DFT results

Q: What does sX-LDA give for HNa2PS4 (No. 1)?
A: The calculated E_g is 3.04 eV.

Task: estimate the HSE result for SiSn (No. 8) (at 1.5 GPa) (remark: doubtful).
Answer: calculated E_g 0.28 eV

Q: What does GW (G0W0@r2SCAN) give for Bi2KMg2Na (No. 99)?
A: The calculated minimum direct band gap is 1.022 eV.

Q: What does PBEsol on HSE06 bands + SOC give for α-gallium mononitride (-1.2% [11-20] uniaxial strain)?
A: The isotropic average of the electron mobility at T = 300 K is 1757 cm2/V·s, the electron mobility along the stress direction at 300 K is 1763 cm2/V·s, the average electron mobility perpendicular to the stress at 300 K is 1753 cm2/V·s, the directionally averaged hole mobility at 300 K is 110.8 cm2/V·s, the μ_p (∥ stress, 300 K) is 226.5 cm2/V·s and the average hole mobility perpendicular to the stress at 300 K is 52.91 cm2/V·s.
Measurements on unstrained GaN (P63mc) find an electron mobility of 900 cm²/(V s) (bulk material). Measurements on unstrained GaN (wurtzite, P63mc) find a hole mobility of 30 cm²/(V s) (300 K).

Task: estimate the GGA-PBEsol result for Al2AuYZn (No. 107) (at the lattice parameters of YCuZnAl2).
Answer: out-of-plane (c-axis) ρλ product 13.53 10⁻¹⁶ Ω m²

Q: What does MS-B86bl give for BaCuInZn (No. 160) (remark: doubtful: it includes the strain energy of another functional's geometry)?
A: The formation energy from the elements is -0.20 eV per atom.

Task: estimate the r²SCAN result for MoTa2W3 (No. 10).
Answer: formation energy from the elements -0.08 eV per atom

Q: What does r²SCAN give for LaTeBr (P4/nmm)?
A: The ρ is 6.187 g/cm³, the mean nearest-neighbor separation is 3.204 Å, the a-axis length is 4.688 Å, the cell parameter along the c axis is 8.462 Å and the mean Br-site bond distance (CN = 8) is 3.245 Å.